PdAuSi4 (P4/mmm) | PET-OMat-S (machine-learned potential) (remark: doubtful: the cell is unstable against strain in DFT) | elastic stiffness constant C44 4.31 GPa | polycrystalline Poisson's ratio ν (Hill average) 0.464 | longitudinal wave speed cL in a polycrystal 4.549 km s⁻¹ | S-wave velocity of the polycrystalline material 1.177 km s⁻¹ | Debye characteristic temperature from elastic data 154.3 K
BeCdHgTe3 (beryllium cadmium mercury telluride) (P3m1, trigonal) | MACE-MPA-0 (machine-learned potential) | elastic stiffness constant C44 11.50 GPa | polycrystalline Poisson's ratio ν (Hill average) 0.344 | longitudinal wave speed cL in a polycrystal 3.101 km s⁻¹ | S-wave velocity of the polycrystalline material 1.511 km s⁻¹ | Debye characteristic temperature from elastic data 159.1 K
Fr2HfH6 (francium hafnium hydride) (P-3m1, trigonal) | PET-MAD-S 1.6+D3(BJ) (machine-learned potential) | elastic stiffness constant C44 8.70 GPa | polycrystalline Poisson's ratio ν (Hill average) 0.294 | longitudinal wave speed cL in a polycrystal 1.994 km s⁻¹ | S-wave velocity of the polycrystalline material 1.077 km s⁻¹ | Debye characteristic temperature from elastic data 129.4 K
Rb2AgCuTe2 (rubidium silver copper telluride) (P-6m2, hexagonal), at the lattice parameters of K2AgCuTe2 | SevenNet-0 (machine-learned potential) | elastic stiffness constant C44 11.21 GPa | polycrystalline Poisson's ratio ν (Hill average) 0.304 | longitudinal wave speed cL in a polycrystal 3.138 km s⁻¹ | S-wave velocity of the polycrystalline material 1.665 km s⁻¹ | Debye characteristic temperature from elastic data 175.1 K
LaRuPb (P4/nmm) | PET-MAD-S 1.6 (machine-learned potential) | elastic stiffness constant C44 13.43 GPa | polycrystalline Poisson's ratio ν (Hill average) 0.329
intermetallic NbMnIn (P63/mmc, hexagonal) | MACE-MPA-0 (machine-learned potential) | elastic stiffness constant C44 34.13 GPa | polycrystalline Poisson's ratio ν (Hill average) 0.357 | longitudinal wave speed cL in a polycrystal 4.490 km s⁻¹ | S-wave velocity of the polycrystalline material 2.118 km s⁻¹ | Debye characteristic temperature from elastic data 272.5 K
Ba2VInAl2S8 (P-42m, tetragonal) | DFT (r2SCAN) | elastic stiffness constant C44 13.14 GPa | maximum site-projected spin moment 1.796 μB | polycrystalline Poisson's ratio ν (Hill average) 0.283 | longitudinal wave speed cL in a polycrystal 4.130 km s⁻¹ | S-wave velocity of the polycrystalline material 2.272 km s⁻¹ | Debye characteristic temperature from elastic data 251.0 K
intermetallic Pt2Cu3Al2 (R3m, rhombohedral) | PET-OMAD-S (machine-learned potential) | elastic stiffness constant C44 53.51 GPa | polycrystalline Poisson's ratio ν (Hill average) 0.328 | longitudinal wave speed cL in a polycrystal 4.669 km s⁻¹ | S-wave velocity of the polycrystalline material 2.365 km s⁻¹ | Debye characteristic temperature from elastic data 331.4 K
Ti4AuC2As (P-6m2, hexagonal) | PET-OMat-S (machine-learned potential) | elastic stiffness constant C44 71.57 GPa | polycrystalline Poisson's ratio ν (Hill average) 0.310 | longitudinal wave speed cL in a polycrystal 5.799 km s⁻¹ | S-wave velocity of the polycrystalline material 3.042 km s⁻¹ | Debye characteristic temperature from elastic data 423.4 K
intermetallic Sc4AgNi2Li (R-3m, rhombohedral) | PET-OMat-S (machine-learned potential) | elastic stiffness constant C44 25.69 GPa | polycrystalline Poisson's ratio ν (Hill average) 0.345 | longitudinal wave speed cL in a polycrystal 4.846 km s⁻¹ | S-wave velocity of the polycrystalline material 2.359 km s⁻¹ | Debye characteristic temperature from elastic data 302.9 K
ZnIn2SnAs4 (zinc indium tin arsenide) (I-42m, tetragonal) | DFT (PBEsol) | elastic stiffness constant C44 38.29 GPa | polycrystalline Poisson's ratio ν (Hill average) 0.289 | longitudinal wave speed cL in a polycrystal 4.169 km s⁻¹ | S-wave velocity of the polycrystalline material 2.272 km s⁻¹ | Debye characteristic temperature from elastic data 252.6 K
Zn2SSe (I-42d, tetragonal) | PET-OMat-S (machine-learned potential) | elastic stiffness constant C44 42.35 GPa | polycrystalline Poisson's ratio ν (Hill average) 0.286 | longitudinal wave speed cL in a polycrystal 4.727 km s⁻¹ | S-wave velocity of the polycrystalline material 2.587 km s⁻¹ | Debye characteristic temperature from elastic data 307.3 K